We ran r2SCAN+rVV10 shifted to the HSE06 gap on triclinic C$_{18}$H$_{24}$N$_2$O$_4$Pd [P$\bar{1}$] and found that its principal refractive index at 589 nm (33° from b) is 1.63, its refractive index n at 48° from [100] (λ = 589 nm) is 1.81 and its n(589 nm) at 34° from c is 1.82. We ran r2SCAN shifted to the HSE06 gap on AcTc2O8Br [C2/m] and found that its index of refraction for b-polarized light (589 nm) is 1.98, its refractive index n at 30° from [100] (λ = 589 nm) is 2.01 and its n(589 nm) at 35° from c is 2.03. We ran r2SCAN+rVV10 shifted to the HSE06 gap on monoclinic RbSnPS$_4$ [P2$_1$/m] and found that its refractive index approximately perpendicular to (001) at a wavelength of 589 nm is 2.50, its index of refraction for b-polarized light (589 nm) is 2.67 and its refractive index n at 9° from [100] (λ = 589 nm) is 2.74. When AgHfTeO6 [C2/c] is calculated with r2SCAN shifted to the HSE06 gap, the index of refraction for b-polarized light (589 nm) is 2.38, the n(589 nm) at 43° from c is 2.55 and the refractive index n at 44° from [100] (λ = 589 nm) is 4.23. We ran r2SCAN+rVV10 shifted to the HSE06 gap on triclinic C$_5$H$_{10}$N$_3$O$_4$P [P$\bar{1}$] and found that its principal refractive index at 589 nm (33° from b) is 1.52, its refractive index n at 5° from [100] (λ = 589 nm) is 1.77 and its n(589 nm) at 41° from c is 1.82. We ran r2SCAN shifted to the HSE06 gap on monoclinic Nd$_2$(HPO$_3$)$_3$·H$_2$O [P2$_1$/c] and found that its index of refraction for b-polarized light (589 nm) is 1.67, its n(589 nm) at 4° from c is 1.68 and its n (λ = 589 nm, E nearly ⊥ bc) is 1.71. We ran r2SCAN+rVV10 shifted to the HSE06 gap on orthorhombic CeCd$_3$As$_3$ [Cmcm] and found that its refractive index n along [100] at λ = 589 nm is 4.40, its index of refraction for b-polarized light (589 nm) is 4.47 and its refractive index at 589 nm for light polarized along c is 4.43. When trigonal CsAgSeBr$_6$ [P312] is calculated with r2SCAN+rVV10 shifted to the HSE06 gap, the real part of the refractive index at 589 nm with the electric field perpendicular to c is 2.40 and the refractive index at 589 nm for light polarized along c is 2.24. When MnSc6O12 [R-3] is calculated with r2SCAN+U shifted to the HSE06 gap, the real part of the refractive index at 589 nm with the electric field perpendicular to c is 3.21 and the refractive index at 589 nm for light polarized along c is 2.72.